GGA-PBEsol predicts that Cu4Zn2Sn2Se7S (P1) (at 1.5 GPa) (remark: without LO-TO splitting) has a highest zone-center phonon of 316 cm⁻¹.
HSE predicts that cubic Rh2ZnAl (Fm-3m) (+2% uniaxial strain along [001]) (remark: without LO-TO splitting) has a highest zone-center phonon of 298 cm⁻¹.
GGA-PBEsol predicts that cubic RhCo7 (Fm-3m) (on the lattice of RhCu7) (remark: without LO-TO splitting) has a highest zone-center phonon of 219 cm⁻¹.
GGA-PBEsol predicts that BaPdSnSi2 (I4mm) (remark: without LO-TO splitting) has a highest zone-center phonon of 274 cm⁻¹.
PET-OMat-S (machine-learned potential) gives cubic Ca6SnS8 (Fm-3m) (remark: without LO-TO splitting) a highest zone-center phonon of 274 cm⁻¹.
PET-OMAD-S (machine-learned potential) predicts that rhombohedral CsNaS (R-3m) (remark: without LO-TO splitting) has a highest zone-center phonon of 224 cm⁻¹.
HSE gives trigonal YIn2S3 (P-3m1) (on the lattice of YSc2S3) (remark: without LO-TO splitting) a highest zone-center phonon of 294 cm⁻¹.
HSE predicts that CoNiCuAl2 (P3m1) (+3% shear strain between [0001] and [1-100]) (remark: without LO-TO splitting) has a highest zone-center phonon of 395 cm⁻¹.
r²SCAN predicts that tetragonal Ba3PtO4 (I4/mmm) (+0.5% biaxial strain in the (001) plane) (remark: without LO-TO splitting) has a highest zone-center phonon of 612 cm⁻¹.
GGA-PBEsol predicts that half-Heusler LuNiSb (at 2 GPa) (remark: without LO-TO splitting) has a highest zone-center phonon of 203 cm⁻¹.
GGA-PBEsol gives AlGa2As2Sb (P3m1) (remark: without LO-TO splitting) a highest zone-center phonon of 361 cm⁻¹.
SevenNet-l3i5 (machine-learned potential) gives AlB2-type ZrB2 (P6/mmm) (-0.8% uniaxial strain along [1-100]) (remark: without LO-TO splitting) a highest zone-center phonon of 758 cm⁻¹.
DFT-LDA gives double perovskite K2LiAlH6 (at 4.5 GPa) (remark: without LO-TO splitting) a highest zone-center phonon of 1603 cm⁻¹.
HSE predicts that TaPt2 (Cmcm) (+1.5% uniaxial strain along [100], other dimensions held) (remark: without LO-TO splitting) has a highest zone-center phonon of 177 cm⁻¹.
r²SCAN+D3(BJ) gives Y2Cl2I3Br (P1) (on the lattice of Sc2Cl2I3Br) (remark: without LO-TO splitting) a highest zone-center phonon of 269 cm⁻¹.
r²SCAN gives tetragonal Au2ZnSiO4 (I-4) (remark: without LO-TO splitting) a highest zone-center phonon of 877 cm⁻¹.